Li2 O6 Te1 Ti1 (No. 34) | HSE | ε∞: 3.88 | lowest optical phonon frequency at Γ: 60 1/cm | ω_max(Γ) with LO–TO splitting: 848 1/cm
Ra2ZnF6 (Fm-3m) | r²SCAN | ε∞: 2.53 | lowest optical phonon frequency at Γ: 50 1/cm | ω_max(Γ) with LO–TO splitting: 452 1/cm
Li3 Na5 Nb8 O24 (No. 146) | r²SCAN | ε∞: 4.76 | lowest optical phonon frequency at Γ: 91 1/cm | ω_max(Γ) with LO–TO splitting: 909 1/cm | mean polar phonon frequency: 181 1/cm
Bi1 I1 O6 Th1 (No. 7) | r²SCAN | ε∞: 4.87
As2 Ca1 O6 (No. 162) | r²SCAN | ε∞: 3.35 | frequency of the lowest-lying optical mode: 193 1/cm | ω_max(Γ) with LO–TO splitting: 786 1/cm | 1/ε∞ − 1/ε_0: 0.196
Cu2SiSe3 (Cc) | r²SCAN | ε∞: 10.32 | lowest optical phonon frequency at Γ: 53 1/cm | ω_max(Γ) with LO–TO splitting: 445 1/cm | 1/ε∞ − 1/ε_0: 0.0153
As1 O1 Y1 Zn1 (No. 129) | r²SCAN | ε∞: 8.83
F6 Si1 Tl2 (No. 225) | r²SCAN | ε∞: 2.54 | lowest optical phonon frequency at Γ: 46 1/cm | ω_max(Γ) with LO–TO splitting: 765 1/cm